Q: What does HSE06 give for a pair made of a N atom occupying an O lattice site and a Zr atom occupying a Hf lattice site (N_O–Zr_Hf) in ferroelectric orthorhombic HfO₂ (charge 0, spin 1/2, on the O site with 3 Hf at a mean 2.10 Å, about C1 symmetry, nucleus: Hf with 6 O at 2.04 to 2.26 Å and 1 N at 2.18 Å, 2.18 Å from the atom with the most spin) (remark: the electron may be partly the host's own)?
A: The atomic spin population (Voronoi partitioning) is -0.006 electrons, the s-projected spin magnetization within the atom's PAW sphere is -0.001 electrons and the d-orbital spin population in the atom's PAW sphere is -0.008 electrons.

Q: What does r2SCAN on HSE06 geometries give for an Ag atom occupying a Si lattice site (Ag_Si) in 4H-SiC [P6₃mc, No. 186] (4H polytype, charge -2, spin 1/2, on the hexagonal site of Si, about C1 symmetry, nucleus: C with 3 Si at 1.81 to 1.83 Å and 1 Ag at 2.14 Å, 3.44 Å from the atom with the most spin)?
A: The atomic spin population (Voronoi partitioning) is 0.226 electrons.